Compound; System; Theory; Remark; log10 of the pseudo-first-order Eyring rate constant per bond in s⁻¹ at 80 °C and 1 mol/L etchant
Si-N bond scission by aqueous NH₃ in Si(OH)₃-NHSiH₃ (a model cluster for Si3N4); with 3 extra explicit water molecules and 1 M etchant, via an associative route; DLPNO-CCSD(T)/CBS//B3LYP-D4 plus ωB97M-V/SMD solvation; "this method missed its lab check; the change with temperature is unreliable; ωB97M-V's Si-N barriers are far below those from measured etch rates"; -2.2